With r2SCAN, we obtain for Ni₃IrRu₄ (Fmm2, #42) (ε_biax = -3% in the (010) plane) an average DOS within approximately ±0.2 eV of the Fermi level of 1.297 states/eV per atom, a strain energy E_s of 41.61 meV per atom and an average in-plane normal stress (+ tensile, − compressive) of -17.87 GPa. Calculations on CuGe₂ (I4/mmm, #139) with PBEsol yield a volume of 16.0 Å³/atom. With PBE, we obtain for cubic HfSrO₃ (Pm3̄m, #221) (at 4 gigapascals) a lowest Γ-point phonon frequency excluding acoustic modes (imaginary reported as negative) of 30.30 1/cm. Calculations on Al₂NP (P3m1, #156) with r2SCAN yield a ΔH_f of -0.84 eV/atom.